First-principles data

M05-2X gives trigonal Cd1 Mg1 S1 Se1 (P3m1) (+1% (0001) biaxial strain) a computed band-gap energy of 4.5 eV.